Computed values

| Crystal | Space group | Case | Theory | Remark | Result |
|---|---|---|---|---|---|
| ZnGeCSe | #24 | Ga_Ge, under +3% of biaxial strain in the (100) plane (on the ordered crystal's own axes), 25% Ga | LDA | - | theoretical gap between filled and empty levels 0.000 eV |
| strontium titanium niobium oxide (Sr2TiNbO6) | #123 | As_O (next to 2 Ti), 16.7% As | PBEsol | - | density of states within about 0.4 eV of the Fermi level 0.083 states/eV per atom |
| Mg3Si2GeN3P3 | P31m | - | PBEsol | - | hole mass (harmonic mean over directions) 0.385 m_e; shear modulus (Hill average) 42.68 GPa; Young's modulus (Hill average) 110.1 GPa; highest zone-centre vibration of the computed cell 908.0 cm⁻¹; Poisson's ratio (Hill average) 0.290; longitudinal speed of sound in a polycrystal 7.045 km/s |
| Si4Ge3C | #215 | - | PBEsol | - | energy of formation 0.25 eV/atom |
| tungsten molybdenum oxide (WMoO6) | #103 | Ta_Mo, 1 in 4 | PBEsol | - | lattice constant a 5.333 Å; lattice constant c 7.905 Å; mean distance from the doped site to its 5 nearest neighbours 1.923 Å |
| gallium aluminum antimonide (GaAlSb2) | #160 | neutral Al_Sb (next to 3 Al and 1 Ga), 28-atom cell | PBE | doubtful | net spin moment of the cell 0.220 μB; largest spin moment on one atom 0.011 μB |
| tetragonal IrV(110) surface | - | 9.6 Å film | PBEsol | - | density of states within about 0.2 eV of the Fermi level 1.144 states/eV per atom |
| Hg2SSe | Pmc21 | (110) surface, 3.7 Å film | LDA | - | ionization energy 5.47 eV |
| ScCoTeSe | #156 | - | PET-OMat-S (machine-learned potential) | - | volume 21.0 Å³/atom |
| HfTiC | Cmmm | - | MACE-MPA-0 (machine-learned potential) | - | shear modulus (Hill average) 93.81 GPa; Young's modulus (Hill average) 240.2 GPa |
| aluminum hafnium zirconium carbide (Al4HfZrC5) | #160 | - | PBEsol | - | lattice constant a 3.321 Å; lattice constant c 40.75 Å |
| manganese diboride (MnB2) | #191 | neutral V_Mn, 24-atom cell, Mn-rich | PBE | doubtful: it includes the strain energy of another functional's geometry | defect formation energy 1.36 eV |